Computed values

When trigonal AsBrTe in P3m1 is calculated with HSE06+D3, the incompressibility is 24 GPa.
We ran PET-OMAD-S (machine-learned potential) on rhombohedral yttrium palladium copper silicide (YPd$_4$Cu$_2$Si) in R-3m and found that its incompressibility is 137 GPa.
We ran PET-OMat-S (machine-learned potential) on NaRuFeP2 in #5 and found that its incompressibility is 96 GPa.
When monoclinic Au$_2$MgS$_2$Se$_2$Si in C2 is calculated with PET-MAD-S 1.6 (machine-learned potential), the incompressibility is 25 GPa.
We ran PET-OMat-S (machine-learned potential) on tetragonal barium lanthanum ruthenium oxide (BaLaRu$_2$O$_6$) in P4/mmm and found that its incompressibility is 163 GPa.
When In4NP2As in Pm is calculated with GGA-PBEsol, the incompressibility is 72 GPa.
We ran r2SCAN meta-GGA on tetragonal potassium nickel sulfide (KNi$_2$S$_2$) in I4/mmm and found that its incompressibility is 46 GPa.
We ran PET-OMAD-S (machine-learned potential) on Ag12In3Bi in Im-3m and found that its incompressibility is 92 GPa.
We ran PET-OMat-S (machine-learned potential) on orthorhombic Pt-Fe-Cu compound Pt$_3$Fe$_3$Cu$_2$ in Cmmm and found that its incompressibility is 176 GPa.
When orthorhombic iridium platinum silicide (IrPtSi$_2$) in Pmc2$_1$ is calculated with r2SCAN meta-GGA, the incompressibility is 213 GPa.
We ran MACE-MPA-0 (machine-learned potential) on orthorhombic Fe-Zn compound Fe$_3$Zn in Immm and found that its incompressibility is 158 GPa.
We ran PET-OMat-S (machine-learned potential) on trigonal Ni-In-Sn compound Ni$_2$InSn$_2$ in P3m1 and found that its incompressibility is 89 GPa.
When tetragonal Sc-Ag-Cu compound Sc$_2$AgCu$_2$ in I4/mmm is calculated with MACE-MPA-0 (machine-learned potential), the incompressibility is 81 GPa.
When tetragonal Ti-Fe-In compound Ti$_2$Fe$_2$In in P4/mbm is calculated with PET-OMat-S (machine-learned potential), the incompressibility is 124 GPa.
We ran PET-OMat-S (machine-learned potential) on rhombohedral Ni-Zn-Sn compound Ni$_2$ZnSn$_4$ in R-3m and found that its incompressibility is 75 GPa.
When PtAg3 in I4/mmm (on the lattice of PtZn3) is calculated with GGA-PBEsol, the incompressibility is 344 GPa.
When chalcopyrite-type CuN$_2$P is calculated with PET-OMAD-S (machine-learned potential), the incompressibility is 218 GPa.
We ran optPBE-vdW on CoCuP in F-43m and found that its incompressibility is 155 GPa.
We ran GGA-PBEsol on monoclinic platinum zinc silicide (Pt$_2$ZnSi$_2$) in C2/m and found that its incompressibility is 161 GPa.
When tetragonal uranium iridium silicide (UIr$_2$Si$_2$) in I4/mmm is calculated with MACE-MPA-0 (machine-learned potential), the incompressibility is 185 GPa.
When tetragonal Pd-In compound PdIn$_2$ in I4/mcm is calculated with GGA-PBEsol, the incompressibility is 93 GPa.
We ran PET-OMAD-S (machine-learned potential) on monoclinic Cs-Rb-Mg-Sn compound CsRb$_3$Mg$_2$Sn$_2$ in Pm and found that its incompressibility is 12 GPa.
We ran r2SCAN meta-GGA on tetragonal ytterbium tantalum oxide (YbTaO$_4$) in I4$_1$/amd and found that its incompressibility is 152 GPa.
We ran HSE06 hybrid DFT on tetragonal Tl-Sn compound Tl$_5$Sn$_3$ in P4/mmm (remark: doubtful: it relaxed to a cell whose proportions differ from the given one's by over 8%) and found that its incompressibility is 30 GPa.